Calculated properties

LAK on r2SCAN geometries gives an O atom (bonded to 2 Ga and 1 Zn; 3.07 Å from the defect) at interstitial H (charge +1; as a hydroxyl; nearest metals Ga at 2.5 Å, Ga at 2.6 Å, Ga at 2.7 Å, Zn at 2.9 Å and Ga at 2.9 Å) in amorphous Ga-Zn oxide (Ga:Zn = 2:1) (remark: such values missed their lab check; a learned potential made the glass; includes a lasting rearrangement of the glass) a nuclear quadrupole coupling constant C_Q of ¹⁷O of 4.81 MHz.
transition-state theory on HSE06-D3(BJ)//r2SCAN+rVV10 with a ωB97M-V cluster correction gives the etch step (*O)3SiF + HF(g) → (*O)2SiF2 + *OH (HF breaking the Si-O back bond) on α-cristobalite SiO2(101) with 4.9 NH2 per nm² (1.63 nm² cell) (remark: r2SCAN+rVV10 missed its lab check on barriers; the surface is metastable, as it has a lower form) a log10 of the rate of passage through the TS in s⁻¹ per free site from the gas-phase reactant at 1 Torr and 250 °C of -6.1, a log10 of the rate of passage through the TS in s⁻¹ per free site from the gas-phase reactant at 1 Torr and 600 °C of -2.6, a common logarithm of the rate coefficient in s⁻¹ for crossing the barrier from the adsorbed state at 25 °C of -12.5, a common logarithm of the rate coefficient in s⁻¹ for crossing the barrier from the adsorbed state at 250 °C of -1.9 and a common logarithm of the rate coefficient in s⁻¹ for crossing the barrier from the adsorbed state at 600 °C of 3.8.
r2SCAN ΔSCF on r2SCAN+rVV10 geometries predicts that a surface O atom (bonded to H and Hf, and to In of the adsorbate; 0.1 Å above the adsorbate-free surface's top heavy atom) beside the adsorbed product of the step O-H* + InMe3 → O-InMe2* + CH4 on hydroxylated monoclinic HfO2 (-111) facet with 2.3 terminal OH and 2.3 μ-OH groups per nm² (coverage 0.76 per nm²) (remark: its lab check passed, but had no case like this; the product may have lower forms) has a BE(O 1s) relative to E_vac of the surface prior to adsorption (single-line experimental calibration) of 536.60 eV, an O 1s binding energy shift relative to the substrate peak of 1.39 eV, an O 1s CLS in the initial-state approximation, relative to the substrate peak of 0.43 eV and a ΔBE_final(O 1s) vs. substrate peak of 0.96 eV.
PBEsol gives a free-standing 0.2 nm thick (111) film of Ni (space group Fm-3m) (1 atomic layer) a density of states at the Fermi level of 2.25 states/(eV atom).
PBE0-D3(BJ)/SMD//B3LYP-D4 gives the aqueous-phase hydrolysis of the Ti-O linkage by H3O⁺ in the Ti(OH)3-OTi(OH)3 cluster representing TiO2 (3 further explicit waters, etchant at 1 mol/L, hydrolysis) (remark: this method missed its lab check; includes the metal's uptake of water; the metal may hold too few waters; forms with a further bridge, which can be much lower, were left out) a G_rel of the reactant complex (RC) at 25 °C, with the infinitely separated reactants set to zero of -6.3 kJ mol⁻¹, a ΔGTS relative to the free reactants for Ti–O bond scission at 25 °C of 46.5 kJ mol⁻¹ and a G(product complex) − G(separated reactants) at 25 °C of 23.4 kJ mol⁻¹.
HSE06 on r2SCAN+rVV10 geometries predicts that rock salt GaN with Cr on 25% of the cation sites (stress-free, one quasi-random Ga36Cr12N48 cell) (remark: the same calculation in r2SCAN+rVV10 missed its lab check; a structure has almost no gap, so the k-mesh may be too coarse; an electronic state is unsure) has an E − Ewz of 358.3 meV per formula unit.
r2SCAN+rVV10 predicts that a free-standing (100) film of 8 cation layers cut from tetragonal (P42/nmc) ZrO2 (indexed on a 3.6 × 3.6 × 5.2 Å cell, with 1 NH3 taken up on each face per 37 Å² cell) (remark: not checked against measurements; it may have no barrier to the lower form; only metastable) has an effective coordination number (ECN) in cation layer 1 from the surface, top and bottom averaged of 5.9, an effective coordination number (ECN) in cation layer 2 from the surface, top and bottom averaged of 6.85, an effective coordination number (ECN) in cation layer 3 from the surface, top and bottom averaged of 6.35 and an effective coordination number (ECN) in cation layer 4 from the surface, top and bottom averaged of 6.6.
r2SCAN ΔSCF predicts that an In atom (neighbours O at 2.10, 2.13, 2.14 and 2.15 Å; H at 1.85 Å; nearest metal In at 3.15 Å; 1.85 Å from the defect) at an O vacancy with one H 2.5 Å away (charge -1; as H on metal; the missing O was bonded to 4 In; the metals nearest to the vacant site are In at 1.9 Å, In at 2.0 Å, In at 2.0 Å, In at 2.4 Å and In at 3.7 Å) in amorphous indium gallium zinc oxide with an atomic ratio of In:Ga:Zn = 4:1:1 (remark: not checked against measurements; a learned potential made the glass; the structure isn't a minimum in HSE06; it may ionize in a larger cell; metals trap two of the electrons, and in HSE06 such forms are almost never as stable as charge +1; includes a lasting rearrangement of the glass; without the cell's charged background, about 0.2 eV higher per unit of positive charge) has a core-electron binding energy shift ΔCEBE of In 3d from the In mean in the defect-free film of -0.02 eV.
r2SCAN+rVV10//rev-vdW-DF2 gives H elimination from adsorbed Rh(hfac)(CO)2, Rh(hfac)(CO)2* → Rh(CF3C(O)CC(CF3)O)(CO)2* + H*, on Rh(211) at an O precoverage of 5.6 nm⁻² (1.78 nm² cell, hfac: hexafluoroacetylacetonate) (remark: the same calculation in rev-vdW-DF2 missed its lab check on clean surfaces' barriers; the slab's lower magnetic state isn't used) an activation energy (Ea) relative to the adsorbed reactant state of 1.41 eV and a transition-state level on the energy profile, with the gas-phase reactant as zero of -1.34 eV.
PBEsol gives a charge-neutral 180° DW in monolayer SnS-type GeSe (at -2% strain along the armchair axis with the other axis held, started on a row with an upper metal, two walls per 10 cells) (remark: not checked against measurements; the walls overlap; the wall may be at a saddle, and functionals differ widely) a domain wall energy (negative if stripe domains are favored) of 15.32 meV/Å and a peak polar displacement between the walls normalised to that of the uniformly polarised layer of 0.43.
PBEsol on HSE06 geometries predicts that Co on Hf's site in HfSiO4 (space group I41/amd) (charge -2, spin 3/2, about Cs symmetry) has a total cobalt spin population of 2.68 electrons, a total hafnium spin population of 0.01 electrons, a total oxygen spin population of 0.30 electrons and a total silicon spin population of 0.02 electrons.
r2SCAN+rVV10//rev-vdW-DF2 gives the net deposition reaction of TiSi2(s) from Ti(N(CH3)2)4(g) and 2 SiH4(g), releasing 4 HCN(g), 6 H2(g) and 4 CH4(g) (remark: this method missed its lab check, putting depositions too far uphill) an electronic contribution to the reaction energy of 5.63 eV, a ΔrG at 200 °C, pi = 1 bar for every gas of -2.42 eV, a ΔrG at 300 °C, pi = 1 bar for every gas of -3.86 eV and a ΔrG at 400 °C, pi = 1 bar for every gas of -5.31 eV.
RPBE ΔSCF on r2SCAN+rVV10 geometries predicts that a C atom (bonded to 3 F and C; one of 2 alike) of intact adsorbed hexafluoroacetylacetone (enol) on 0.25 ML O(fcc)/Ir(111)-(2×2) (coverage 0.98 per nm²) (remark: not checked against measurements; a bond of the surface opens) has a core-level C 1s binding-energy shift (relative to C bonded to 3 F and C in gaseous Hhfac, a mean over 2 such atoms, after adding the adsorbate-free surface's work function) of -1.76 eV.
ωB97M-V/SMD//B3LYP-D4 predicts that the third intermediate in the aqueous cleavage of the Si-N bond of Si(NH2)2(OH)-NH2 (a cluster model of silicon nitride) by HF with HCl (3 further explicit waters, etchant at 1 mol/L, its parts already together, associative path; at this point: adduct) has a WBI(Si–N_leaving) of 0.56, an intrinsic atomic orbital (IAO) charge on the Si center of 1.83 e and an IAO charge q(N) of the leaving atom of -0.83 e.
DD-PBE0 on HSE06 geometries predicts that Ti on Si's site next to interstitial N in 4H-SiC (space group P63mc) (4H polytype, charge 0, spin 1/2, on the quasi-cubic site of Si, about Cs symmetry, nucleus: Ti with 1 N at 1.92 Å and 4 C at 2.01 to 2.06 Å, part of the defect, 1.92 Å from the atom with the most spin) (remark: transition-metal guests' couplings missed their lab check) has a ⁴⁷Ti Fermi contact term a_iso of 3.07 MHz and an axial component of the ⁴⁷Ti hyperfine tensor, (A∥ − a_iso)/2 of 0.63 MHz.
HSE06 on r2SCAN geometries predicts that an In atom (neighbours O at 2.06, 2.10, 2.15, 2.17 and 2.18 Å; nearest metal In at 2.93 Å; 2.42 Å from the defect) at an O vacancy (charge +2; the missing O was bonded to 4 In; nearest metals In at 2.4 Å, In at 2.4 Å, In at 2.4 Å, In at 2.5 Å and In at 3.1 Å) in In2O3 with an amorphous structure (remark: such values missed their lab check, which had only other elements; a learned potential made the glass; the sign means little, as η is near 1) has a quadrupole coupling constant C_Q of ¹¹⁵In of -276 MHz and an electric-field-gradient (EFG) asymmetry η of 0.92.
PBEsol ΔSCF on r2SCAN+rVV10 geometries gives an In atom (bonded to 3 C, and to O of the surface) of intact adsorbed InMe3 on amorphous Si2N2O surface bearing 1.7 NH2, 3.4 OH and 3.4 NH nm⁻² (coverage 0.85 per nm²) (remark: not checked against measurements; one small patch, and a learned potential made the glass; the surface is metastable, as it has a lower form) an In 3d5/2 CLS w.r.t. In bound to 3 C in gaseous Me3In of -1.69 eV.
r2SCAN+rVV10 gives the reaction AsH3(g) → AsH2* + H* (dissociative adsorption; AsH2 goes to the Al atom and H to the N atom) at two bonded surface atoms (bare Al and bare N) on clean (11-20) surface of AlN (1.07 nm² cell) (remark: this method missed its lab check on barriers; a higher saddle may lie on the way) an activation energy Ea measured from the adsorbed state of 0.97 eV, a TS energy relative to isolated reactants of 0.07 eV and a barrier ΔE‡ to the back reaction of 1.57 eV.
HSE06 gives In substituting for Hf near the a-HfO2/a-In3GaZn2O8 interface (0.0 Å into the amorphous In3GaZn2O8 from interface 1, at a site bonded to 6 O) (remark: one site in one model; a metastable level; the glass itself may hold the carrier; this method missed its lab check) an ε(0/-1) − E_VBM, a-In3GaZn2O8 of 0.75 eV, a (0/-1) charge transition level below the CBM of amorphous In3GaZn2O8 of 1.52 eV, an ε(0/-1) − E_VBM, a-HfO2 of 1.16 eV and a (0/-1) charge transition level below the CBM of amorphous HfO2 of 4.39 eV.
r2SCAN ΔSCF predicts that a Zn atom (with a share of the trapped electrons; neighbours O at 1.95, 1.99 and 1.99 Å; nearest metal Zn at 2.38 Å; 2.07 Å from the defect) at an O vacancy (charge 0; the missing O was bonded to 5 Zn; nearest metals Zn at 1.9 Å, Zn at 2.0 Å, Zn at 2.1 Å, Zn at 2.4 Å and Zn at 2.6 Å) in amorphous Ga-Zn oxide (Ga:Zn = 1:5) (remark: not checked against measurements; a learned potential made the glass) has a core-electron binding energy shift ΔCEBE of Zn 2p from the Zn mean in the defect-free film of -0.05 eV.
CCSD(T)//ωB97X-D3(BJ) gives the gas-phase dissociative electron attachment e⁻ + Si(OH)2(OEt)2 → Si(OH)(OEt)2 + OH⁻ (remark: not checked against measurements) a thermochemical onset at 0 K of 4.16 eV.
r2SCAN+rVV10 predicts that the reaction NH2(surface) + 1/2 F2(g) → F(surface) + 1/2 N2(g) + H2(g) on GaN(10-10) with NH2 singly capping each uppermost Ga and H singly capping each uppermost N, 1.0 NH2 per nm² of which are substituted by F (0.99 nm² cell) (remark: not checked against measurements) has a mean differential reaction energy over the range from zero to this coverage of -2.78 eV.
RPBE//rev-vdW-DF2 gives Zr(cyclo[C(CH2)CHCHCHCH])(CH3O)(MeCp)(CH3) adsorbed on Si-terminated ZrSi2(021) (axes c < a < b) (remark: the same calculation in rev-vdW-DF2 missed its lab check) a formation energy (reference phases: Zr(s), CH4(g), H2O(g), H2(g)) of 13.89 eV.
DLPNO-CCSD(T)/CBS//B3LYP-D4 plus ωB97M-V/SMD solvation predicts that OH⁻ attack on an AlCl2(H2O)-NH2 cluster representing AlN with Al–N bond rupture in aqueous medium (3 further explicit waters, etchant at 1 mol/L, hydrolysis) (remark: this method missed its lab check; the metal has fewer neighbors than in many solids, so may react far more easily than its film; the metal may hold too few waters; ωB97M-V's barriers on metals are below measured ones) has a Gibbs free energy barrier at 25 °C (largest rise from the reactants or any preceding minimum) of 27.3 kJ mol⁻¹ and a log10 of the reaction rate per bond in 1/s from the Eyring equation at 25 °C with 1 M etchant of 8.0.
PBEsol ΔSCF on r2SCAN+rVV10 geometries gives an O atom (bonded to C; O-C 1.14 Å) of intact adsorbed Ni(CO)4 on bare Cu(111) (coverage 1.14 per nm²) (remark: its lab check passed, but had no case like this; a charge-transfer final state, so the main line may lie higher) an EB(O 1s) (EF = 0, calibrated to one experimental line) of 533.47 eV.
HSE06 on r2SCAN geometries gives an O atom (bonded to 2 In and 1 Ga; 3.53 Å from the defect) at an O vacancy holding two H (charge +2; as one H on metal and a hydroxyl; the missing O was bonded to 1 In and 2 Ga; nearest metals Ga at 1.8 Å, Ga at 2.0 Å, In at 2.6 Å, In at 3.3 Å and In at 3.3 Å) in amorphous oxide of In and Ga in the atomic ratio 2:1 (remark: such values missed their lab check; a learned potential made the glass; includes a lasting rearrangement of the glass) a nuclear quadrupole coupling constant C_Q of ¹⁷O of 3.14 MHz.
r2SCAN on PBEsol geometries gives randomly placed Nb atoms on Ta sites in Ta (space group Im-3m) (12.0 per 100 lattice sites) a density of states at the Fermi level of 1.2 states/(eV atom).
HSE06 gives Ge on Si's site near the interface of HfO2/SiO2 on Si(001) (0.7 Å into the amorphous SiO2 from interface 2, the first interface of SiO2 with HfO2, at a site bonded to 4 O) (remark: one site in one model; shallow levels aren't counted; includes a wider rearrangement of the stack) an equilibrium trap charge state with EF at Ev of Si of 0.00 e and a thermodynamically stable charge state for EF at the Si CBM of -2 e.
HSE06 gives interstitial B in a stack of amorphous Al2O3 between Ru(0001) electrodes (1.5 Å from the electrode's outer plane at interface 1, 10.5×10¹³ per cm²) (remark: one site in one model; run without spin) a number of electrons transferred from the defect to the electrode (Bader) of 0.93 and a boron Bader charge of 1.53 e.
transition-state theory on r2SCAN+rVV10 predicts that a single H adatom on monolayer 1T-HfSe2 (remark: this method missed its lab check on barriers; may depend on the cell and k-mesh) has a jump rate per path along the easiest diffusion direction at 25 °C of 8.8e+09 s⁻¹, a jump rate per path along the easiest diffusion direction at 100 °C of 3.5e+10 s⁻¹, a jump rate per path along the easiest diffusion direction at 250 °C of 1.8e+11 s⁻¹ and a jump rate per path along the easiest diffusion direction at 400 °C of 4.4e+11 s⁻¹.
r²SCAN predicts that Ru at the coincidence interface of Mo(110) with bcc Ta(110) (one solute atom per 0.63 nm², matched at 9:8 surface cells, rotated by 19.5°, Ta strained by 1.1% and 1.1%) (remark: not checked against measurements; an idealized interface, with no sites tried inside the Ta; an atom of the conductor has entered the other material) has a ΔE_seg^s, bulk Mo substitutional site → Mo fracture surface (negative if segregation is favored) of -1.30 eV.
ωB97X-D3(BJ) gives the reactant complex of the gas-phase protolysis Ta(OH)2Br3 + H2O → Ta(OH)3Br2 + HBr (singlet) a H-Br bond distance (bond that forms during the reaction) of 2.74 Å and a Mayer bond order (MBO) of the H–Br bond created during the reaction of 0.00.